We ran EAM (force field) on intermetallic MgAl [P4/mmm, #123] and found that its energy relative to the R-3m order is 0.010 meV/atom. When intermetallic AgIn [P2/m, #10] is calculated with PBE (remark: doubtful: it includes the strain energy of another functional's geometry), the energy relative to the R-3m order is -2.007 meV/atom.